Calculated properties

At the r²SCAN+rVV10 level, a film of Al(110) on Ta(110), fit 2 shows a work of separation of 3.65 J/m², a shortest distance across of 2.66 Å and a contact potential of -0.686 eV. At the r²SCAN+rVV10 level, a film of RbHoO2(10-14) on Nb2O5(111) shows a work of separation of 1.35 J/m², a shortest distance across of 1.87 Å and an interface dipole of -1.85 eV. According to r²SCAN+rVV10, I41/amd Mo2N(001) on Pnma CoB(110) has a work of separation of 3.72 J/m², a shortest distance across of 1.54 Å and a contact potential of -1.51 eV. According to r²SCAN+rVV10 with HSE06 band edges, CuCrO2(1-102) deposited on PbS(100) has a valence offset (film less substrate) of -0.768 eV and a conduction offset (film less substrate) of 2.05 eV. At the HSE06 with spin–orbit coupling level, the In0.0625Al0.1875Ga0.75Sb/AlSb heterojunction, coherently strained to (001)-oriented Al0.5625Ga0.4375Sb shows an electron barrier from the first layer into the second of 0.386 eV, a hole barrier from the first layer into the second of 0.382 eV, a computed first layer's gap of 0.737 eV and a computed second layer's gap of 1.50 eV. At the r²SCAN level, the W/ZnSe(110) contact shows an interface energy of 2.21 J/m². According to r²SCAN+rVV10, Ru(0001) bonded to LaAlO3(10−10) has a spacing of 2.17 Å. According to r²SCAN, the (101) surface of TlLaF4 (space group P4/mmm) has a surface energy of 0.33 J/m2. At the r²SCAN+rVV10 with HSE06 band edges level, SmSI(0001) deposited on InGaAs2(100) [zincblende (110)] (remark: 4f levels left out) shows a valence offset (film less substrate) of -2.08 eV and a conduction offset (film less substrate) of 0.534 eV. According to r²SCAN+rVV10, I4/mmm PbF4(001) on F-43m InP(100) has a shortest distance across of 1.72 Å. According to r²SCAN+rVV10, a film of Re(10-10) on LiTa3O8(010) has a shortest distance across of 2.11 Å and an interface dipole of 0.303 eV. At the r²SCAN+rVV10 with HSE06 band edges level, PbS(110) deposited on InAs(110), fit 3 shows a valence offset (film less substrate) of -0.0542 eV and a conduction offset (film less substrate) of 0.0984 eV. According to r²SCAN+rVV10, a film of Pt3Si(11-1) on monoclinic MoO2(10-1), fit 3 has a work of separation of 2.03 J/m², a shortest distance across of 1.65 Å and a contact potential of 0.560 eV. At the r²SCAN+rVV10 level, a film of TbMg(110) on tetragonal PbTiO3(100) shows a shortest distance across of 2.01 Å and an interface dipole of 0.0619 eV. At the r²SCAN+rVV10 level, F-43m ZnSe(110) on R3m BaTiO3(11-20), fit 2 shows a work of separation of 0.753 J/m², a shortest distance across of 1.95 Å and an interface dipole of 1.01 eV. At the a dielectric-dependent hybrid with spin–orbit coupling level, the β-AlGaO3/β-Al0.5In0.25Ga1.25O3 heterojunction, coherently strained to (010)-oriented β-AlGaO3 shows an electron barrier from the first layer into the second of -0.971 eV, a computed first layer's gap of 6.41 eV and a computed second layer's gap of 5.25 eV. At the r²SCAN+rVV10 with HSE06 band edges level, Fm-3m Au(111) on I-42d CuAlS2(110), fit 2 (remark: this method failed a lab check: a barrier's change between two metals on one substrate) shows an electron barrier of 2.03 eV and a hole barrier of 1.11 eV. At the r²SCAN+rVV10 level, a film of YAlO3(100) on LaSb5O12(10-14) shows a shortest distance across of 1.99 Å. According to HSE06 with r²SCAN's spin-orbit shift, monolayer MoSe2 stacked on monolayer WTeS has a computed lower sheet's gap of 1.65 eV and a computed upper sheet's gap of 1.79 eV. According to r²SCAN+rVV10 with HSE06 band edges, La2O2Se(01-11) deposited on LaCuO2(01-12) has a valence offset (film less substrate) of 0.724 eV and a conduction offset (film less substrate) of 0.169 eV. According to r²SCAN+rVV10 with HSE06 band edges, MgO2H2(0001) deposited on CuInS2(101) has a valence offset (film less substrate) of 0.153 eV and a conduction offset (film less substrate) of 5.51 eV. According to r²SCAN+rVV10, a film of ZnF2(101) on CrN(100) has a work of separation of 1.45 J/m², a shortest distance across of 2.01 Å and an interface dipole of 0.629 eV. According to HSE06 with r²SCAN's spin-orbit shift, monolayer PdSe2 stacked on monolayer WSeTe has a computed lower sheet's gap of 1.49 eV and a computed upper sheet's gap of 2.25 eV. At the r²SCAN+rVV10 with HSE06 band edges level, Bi2O2Se(103) deposited on BaTi2O5(001) shows a valence offset (film less substrate) of 0.902 eV and a conduction offset (film less substrate) of -1.72 eV. At the r²SCAN+rVV10 level, Fm-3m Pd(100) on Pmn21 Cu2HgSiSe4(010) shows a shortest distance across of 2.24 Å and an interface dipole of 0.274 eV. According to r²SCAN+rVV10, F-43m InAs(110) on Fd-3m ZnGa2O4(110) has a work of separation of 1.12 J/m², a shortest distance across of 2.16 Å and an interface dipole of -0.615 eV. At the r²SCAN+rVV10 with HSE06 band edges level, Si(100) contacted by Ti3AlC2(0001) (remark: this method failed a lab check: a barrier's change between two metals on one substrate) shows an electron barrier of 0.519 eV and a hole barrier of 0.597 eV. At the r²SCAN+rVV10 level, a film of cubic GaN(110) on SrZrN2(10-14) shows a work of separation of 1.54 J/m², a shortest distance across of 1.82 Å and an interface dipole of 2.15 eV. At the r²SCAN+rVV10 level, a film of PtCoO2(0001) on trigonal SiO2(01-11) (remark: this method failed a lab check: work of separation) shows a work of separation of 2.32 J/m². At the r²SCAN+rVV10 level, I4/mcm W5Si3(110) on F-43m AlAs(110) (remark: this method failed a lab check: work of separation) shows a work of separation of 2.25 J/m². According to HSE06 with spin–orbit coupling, the In0.5Al0.25Ga0.25As0.6875P0.3125/In0.25Ga0.75As0.1875P0.8125 heterojunction, coherently strained to (001)-oriented In0.25Al0.75As has an electron barrier from the first layer into the second of 0.162 eV, a hole barrier from the first layer into the second of -0.0407 eV, a computed first layer's gap of 1.38 eV and a computed second layer's gap of 1.50 eV. According to r²SCAN+rVV10, a film of NiTe2(0001) on monoclinic ZrO2(110) has a shortest distance across of 3.01 Å and an interface dipole of -0.0498 eV.